DFT results

With HISS, we obtain for Ga_Hf near the a-HfO2/a-In3GaZn2O8 interface (5.8 Å into the amorphous HfO2 from interface 1, at a site bonded to 6 O) (remark: one site in one model; shallow levels aren't counted) an equilibrium charge state for EF = E_VBM of a-In3GaZn2O8 of 1 e and a stable defect charge for the Fermi level at the bottom of the conduction band of amorphous In3GaZn2O8 of -1 e.
Calculations on O_i point defect near the interface of a-Al2O3 on a-In3GaZn2O8 (2.3 Å into the amorphous Al2O3 from interface 1, bonded to 2 O at charge +2, bonded to 1 Al + 1 In + 1 Zn at charge -2) with DFT-HSE06 (remark: one site in one model; shallow levels aren't counted; the defect moves or rebonds away from this site; its depth differs with its charge) yield an equilibrium charge state for EF = E_VBM of a-In3GaZn2O8 of 2 e and a stable defect charge for the Fermi level at the bottom of the conduction band of amorphous In3GaZn2O8 of -2 e.